Calculated properties

Task: estimate the vdW-DF3-opt1 result for WRu$_{2}$Zn (space group Fm$\bar{3}$m, cubic).
Answer: lowest optical phonon at the zone centre (negative if imaginary) 134.9 cm⁻¹

Task: estimate the PET-OMAD-S (machine-learned potential) result for ordered MgSn$_{0.5}$Ge$_{0.5}$Se$_{3}$ (space group R3, rhombohedral).
Answer: volume 23.2 Å³/atom

Q: What does r2SCAN+SOC give for BaSrPtBr (space group P2$_{1}$/m, monoclinic) (cell parameters taken from BaSrPtI)?
A: The density of states within about 0.2 eV of the Fermi level is 0.414 states/eV per atom.

Task: estimate the r2SCAN+D3(BJ) result for SnBiSe3 (space group R-3) (remark: doubtful: the gap is so narrow that the bands may be inverted).
Answer: hole mass (harmonic mean over directions) 0.260 m_e

Task: estimate the AM05 result for Sc$_{4}$In$_{2}$C (space group I4/mmm, tetragonal) (cell parameters taken from Sc$_{4}$In$_{2}$O).
Answer: density of states within about 0.2 eV of the Fermi level 1.097 states/eV per atom

Task: estimate the DFT (r2SCAN) result for Mo$_{2}$IrNi (space group Pmm2, orthorhombic).
Answer: electron-phonon coupling constant λ 0.421 and electrons' mean free path at 300 K 5.584 nm

Task: estimate the DFT (PBEsol) result for TaNi$_{6}$Sn (space group P4/mmm, tetragonal) ((110) biaxial strain, ε = +1%).
Answer: density of states within about 0.2 eV of the Fermi level 0.591 states/eV per atom, energy relative to the unstrained cell 3.014 meV/atom and mean in-plane stress, positive in tension 3.831 GPa

Task: estimate the DFT (PBEsol) result for Cs$_{3}$SO$_{4}$H (space group P$\bar{4}$3m, cubic) (cell parameters taken from Cs$_{3}$SO$_{4}$F) (remark: without LO-TO splitting).
Answer: top optical phonon 1056 cm-1

Task: estimate the PET-OMat-S (machine-learned potential) result for Zn$_{2}$Ga$_{2}$Sn$_{2}$BiSb$_{5}$ (space group C2, monoclinic).
Answer: transverse speed of sound in a polycrystal 1.900 km/s and elastic Debye temperature 197.5 K

Q: What does DD-r2SCANH give for Ac2O3 (space group P-3m1) (at 16 GPa)?
A: The theoretical band gap is 5.98 eV.

Task: estimate the rVV10 result for ordered GeS$_{0.5}$Te$_{0.5}$ (space group R3m, rhombohedral) (P = 2 GPa).
Answer: volume 24.2 Å³/atom

Q: What does DFT (r2SCAN) give for TiMo$_{3}$S$_{4}$Te$_{4}$ (space group P3m1, trigonal) (uniaxially strained by +0.5% along [11$\bar{2}$0])?
A: The density of states within about 0.4 eV of the Fermi level is 0.320 states/eV per atom.